monoclinic Sn2Pb8Se6Te3S (Pm) was studied in PBEsol, where its enthalpy of formation equals -0.46 eV atom⁻¹.

tetragonal In3PdMg12 (P4/mmm) was studied in LDA (remark: doubtful: it includes the strain energy of another functional's geometry), where its enthalpy of formation equals -0.16 eV atom⁻¹.

Within r²SCAN, monoclinic ordered Hg0.75Zn0.25Te (Pc) is found to have an enthalpy of formation of -0.28 eV atom⁻¹.

orthorhombic BiCu4Sr4Sb3 (Imm2) was studied in PET-OMat-S (machine-learned potential), where its enthalpy of formation equals -0.64 eV atom⁻¹.

D019 SnTi3 (P6_3/mmc) was studied in PET-MAD-S 1.6 (machine-learned potential), where its enthalpy of formation equals -0.33 eV atom⁻¹.

tetragonal GaCd2CuS4 (I-42m) was studied in PBEsol, where its enthalpy of formation equals -0.60 eV atom⁻¹.

Within PET-OMAD-S (machine-learned potential), Al5AsSe4 (Immm) is found to have an enthalpy of formation of -0.45 eV atom⁻¹.

Within GAM, triclinic Ta3S5 (P1) is found to have an enthalpy of formation of -0.60 eV atom⁻¹.

Within HSE06, tetragonal Sr3BaSb2O (I4mm) is found to have an enthalpy of formation of -1.72 eV atom⁻¹.

monoclinic Ta2BaSe3S3 (Cm) was studied in PET-MAD-S 1.6 (machine-learned potential), where its enthalpy of formation equals -1.22 eV atom⁻¹.

monoclinic Ga5Zn2Ag4 (C2/m) was studied in PBEsol, where its enthalpy of formation equals -0.02 eV atom⁻¹.

Within r²SCAN+SOC, Mg3La2Pd2 (C2/m) (remark: doubtful: it includes the strain energy of another functional's geometry) is found to have an enthalpy of formation of -0.56 eV atom⁻¹.

Within PET-OMAD-S (machine-learned potential), tetragonal Ga2Zn2Y (I4/mmm) is found to have an enthalpy of formation of -0.45 eV atom⁻¹.

Within PBEsol, orthorhombic NiLu2BaO5 (Immm) (remark: doubtful) is found to have an enthalpy of formation of -2.77 eV atom⁻¹.

tetragonal ordered Mg0.5Cd0.5Se (I-42d) was studied in r²SCAN, where its enthalpy of formation equals -1.11 eV atom⁻¹.

Within PBEsol, cubic GaNiPdTi (F-43m) is found to have an enthalpy of formation of -0.60 eV atom⁻¹.

Nb6ZrV2Cr3 (Cmmm) was studied in MACE-MPA-0 (machine-learned potential), where its enthalpy of formation equals 0.12 eV atom⁻¹.

Within PBEsol, tetragonal SnCd2SiAs4 (I-4) is found to have an enthalpy of formation of -0.09 eV atom⁻¹.

Within r²SCAN, monoclinic K2Se5 (C2/m) is found to have an enthalpy of formation of -0.69 eV atom⁻¹.

Within SCAN, tetragonal ordered Sn0.5Ge0.5Pb3 (P-42m) is found to have an enthalpy of formation of 0.12 eV atom⁻¹.

hexagonal Al3Ni2CoZr3 (P-62m) was studied in PBEsol, where its enthalpy of formation equals -0.63 eV atom⁻¹.

Within SCAN, monoclinic Al5P2As2Sb (Cm) (remark: doubtful: it includes the strain energy of another functional's geometry) is found to have an enthalpy of formation of -0.55 eV atom⁻¹.

tetragonal AlAu5Mg4 (P4/mmm) was studied in MACE-MPA-0 (machine-learned potential), where its enthalpy of formation equals -0.55 eV atom⁻¹.

monoclinic Sc5YS6 (C2/m) was studied in r²SCAN, where its enthalpy of formation equals -2.16 eV atom⁻¹.